Relaxed structures from a DFT study of an adlayer of vtms on Al/Cu-terminated η2-CuAl(001) (axes b < c < a)

They can include metastable forms and reference structures, such as a clean host or a free molecule. Learned potentials proposed many of the starting structures, and made any amorphous part.

A slab (Al72C30Cu66H72Si6), relaxed in rev-vdW-DF2 with the first 96 atoms held:
246
Lattice="12.7364 0 0 -3.9308 11.6078 0 0 0 30" pbc="T T F"
Al 2.988 1.012 6
Al 9.356 1.012 6
Cu 0.957 2.48 6.026
Cu 7.325 2.48 6.026
Al 1.677 4.881 6
Al 8.045 4.881 6
Cu -0.354 6.35 6.026
Cu 6.015 6.35 6.026
Al 0.367 8.75 6
Al 6.735 8.75 6
Cu -1.664 10.219 6.026
Cu 4.704 10.219 6.026
Al 0.236 0.08 6.053
Al 6.604 0.08 6.053
Al -1.074 3.949 6.053
Al 5.294 3.949 6.053
Al -2.385 7.819 6.053
Al 3.984 7.819 6.053
Cu 3.058 3.192 7.314
Cu 9.426 3.192 7.314
Cu 1.748 7.061 7.314
Cu 8.116 7.061 7.314
Cu 0.438 10.931 7.314
Cu 6.806 10.931 7.314
Cu 5.284 1.789 7.399
Cu 11.652 1.789 7.399
Cu 3.973 5.659 7.399
Cu 10.341 5.659 7.399
Cu 2.663 9.528 7.399
Cu 9.031 9.528 7.399
Al 0.909 2.464 8.638
Al 7.277 2.464 8.638
Al -0.401 6.334 8.638
Al 5.967 6.334 8.638
Al -1.711 10.203 8.638
Al 4.657 10.203 8.638
Al 3.487 1.181 8.86
Al 9.855 1.181 8.86
Al 2.177 5.05 8.86
Al 8.545 5.05 8.86
Al 0.866 8.919 8.86
Al 7.235 8.919 8.86
Al 4.754 3.767 9.083
Al 11.123 3.767 9.083
Al 3.444 7.636 9.083
Al 9.812 7.636 9.083
Al 2.134 11.505 9.083
Al 8.502 11.505 9.083
Cu 1.69 0.572 10.321
Cu 8.059 0.572 10.321
Cu 0.38 4.442 10.321
Cu 6.748 4.442 10.321
Cu -0.93 8.311 10.321
Cu 5.438 8.311 10.321
Cu 2.605 3.039 10.406
Cu 8.974 3.039 10.406
Cu 1.295 6.908 10.406
Cu 7.663 6.908 10.406
Cu -0.015 10.777 10.406
Cu 6.353 10.777 10.406
Al 3.986 1.35 11.72
Al 10.354 1.35 11.72
Al 0.37 2.282 11.668
Al 6.738 2.282 11.668
Cu 4.707 3.75 11.694
Cu 11.075 3.75 11.694
Al 2.676 5.219 11.72
Al 9.044 5.219 11.72
Al -0.941 6.151 11.668
Al 5.427 6.151 11.668
Cu 3.397 7.62 11.694
Cu 9.765 7.62 11.694
Al 1.366 9.088 11.72
Al 7.734 9.088 11.72
Al -2.251 10.02 11.668
Al 4.117 10.02 11.668
Cu 2.086 11.489 11.694
Cu 8.455 11.489 11.694
Cu 1.75 0.593 12.982
Cu 8.119 0.593 12.982
Cu 0.44 4.462 12.982
Cu 6.808 4.462 12.982
Cu -0.87 8.331 12.982
Cu 5.498 8.331 12.982
Cu 2.666 3.059 13.067
Cu 9.034 3.059 13.067
Cu 1.355 6.928 13.067
Cu 7.723 6.928 13.067
Cu 0.045 10.798 13.067
Cu 6.413 10.798 13.067
Al 4.659 3.734 14.305
Al 11.028 3.734 14.305
Al 3.349 7.604 14.305
Al 9.717 7.604 14.305
Al 2.039 11.473 14.305
Al 8.407 11.473 14.305
Al 0.785 2.406 14.461
Al -1.82 10.134 14.496
Al 7.267 2.438 14.572
Al 6.013 6.347 14.648
Al -0.419 6.393 14.64
Al 4.632 10.181 14.591
Al 3.429 1.136 14.683
Al 2.19 5.038 14.66
Al 0.819 8.957 14.739
Al 9.789 1.167 14.846
Al 8.514 5.014 14.791
Al 7.205 8.889 14.821
Cu 5.423 1.794 15.904
Cu -0.026 4.345 15.966
Cu 6.318 4.278 16.04
Cu 10.455 5.755 16.05
Cu 1.204 0.387 16.105
Cu 7.679 0.392 16.131
Cu 11.773 1.898 16.061
Cu 4.177 5.785 16.073
Cu 5.064 8.171 16.138
Cu 9.215 9.511 16.112
Cu 2.822 9.606 16.06
Cu -1.383 8.109 16.262
Al 4.018 3.522 16.999
Al 7.513 11.11 16.965
Cu 3.336 1.158 17.12
Al 1.364 2.661 17.111
Cu 2.066 5.127 17.059
Al -1.095 10.378 17.1
Cu 0.815 8.761 17.205
Cu 8.297 5.078 17.303
Cu 7.172 8.603 17.42
Cu 9.736 1.214 17.48
Al 7.45 2.521 17.537
Al 10.521 3.71 17.473
Al 1.567 11.386 17.492
Al 2.998 7.552 17.616
Al -0.031 6.437 17.69
Al 9.356 7.357 17.819
Al 4.785 10.117 17.758
Al 6.093 6.316 17.868
H 0.474 4.421 18.731
H 0.658 1.177 18.847
H -0.426 2.605 18.887
H 5.32 2.648 19.003
H 2.663 5.5 18.997
C 6.254 2.077 19.161
H 5.67 4.436 19.154
C 5.922 0.598 19.324
C 11.142 4.49 19.271
C -0.206 5.131 19.269
C 7.718 5.092 19.292
H 2.933 10.005 19.337
H 10.37 5.255 19.442
C 7.949 8.415 19.403
C 9.303 1.431 19.519
H 3.238 1.886 19.491
C 0.227 1.964 19.488
C 3.757 8.078 19.465
H -2.706 8.969 19.482
H 6.846 0.08 19.598
C 10.356 0.519 19.628
H 8.281 1.065 19.57
H 8.126 4.119 19.621
C 6.224 5.281 19.61
H 1.022 9.34 19.574
H 7.656 9.459 19.59
C 3.929 9.609 19.588
H 6.12 11.073 19.648
H 4.686 7.526 19.689
C 9.403 8.087 19.722
H -0.706 9.694 19.738
H 2.272 0.431 19.775
H 2.916 3.954 19.835
H 8.328 5.853 19.801
H 9.434 2.463 19.86
H 7.241 7.741 19.904
H 1.027 2.53 19.966
C 2.651 5.009 19.992
H 6.711 2.494 20.079
H 11.03 3.762 20.093
C 3.049 1.069 20.208
H 3.011 7.714 20.193
C 0.276 9.84 20.217
H -3.262 10.656 20.382
Si 4.583 0.055 20.552
Si 11.864 0.987 20.649
H 3.454 5.496 20.554
Si 0.959 5.246 20.782
H 2.654 1.521 21.13
H 1.139 7.711 21.144
H 4.818 2.693 21.235
H 0.24 9.3 21.165
C -3.755 11.168 21.219
H -1.222 5.891 21.377
H 6.502 9.162 21.406
Si 4.187 10.167 21.429
Si 5.87 4.979 21.482
H 9.956 5.12 21.636
Si 9.773 7.645 21.564
H 6.964 0.874 21.677
H 8.723 1.001 21.757
C 1.083 6.819 21.769
H 8.447 10.42 21.812
H 7.772 3.395 21.911
C 4.7 3.555 21.897
H 3.64 3.821 21.932
C 10.569 5.983 21.91
H -2.964 11.592 21.857
C 7.873 0.361 22.002
H 1.034 2.952 21.966
H 5.218 7.374 22.007
H -1.717 9.849 21.968
H 10.751 2.805 22.052
C 5.909 9.797 22.072
C 11.222 1.825 22.212
C 0.843 4.003 22.204
H 7.342 7.213 22.185
H 6.464 10.727 22.236
C 7.434 4.353 22.339
H 8.273 5.047 22.335
H 2.015 6.748 22.345
C 4.716 0.159 22.446
H 2.005 9.218 22.382
C 5.128 6.396 22.484
H 0.271 6.936 22.494
C -1.868 8.9 22.486
H 4.057 6.191 22.633
C 8.236 7.638 22.644
C 3.071 9.213 22.617
H 10.474 1.17 22.679
H -0.118 4.079 22.729
H 3.391 8.175 22.718
H -0.882 8.491 22.735
H 4.922 1.168 22.819
H -0.219 11.483 22.808
H 12.038 1.947 22.935
H 4.986 3.236 22.913
H 1.623 4.322 22.916
H 1.501 11.081 22.903
H -1.963 5.935 22.994
H 7.988 8.645 22.996
H 5.837 9.29 23.045
H 7.829 0.294 23.104
H 7.168 4.159 23.392
H -2.375 9.125 23.438
H 5.59 6.457 23.482
H 8.473 7.031 23.534
H 3.202 9.689 23.604
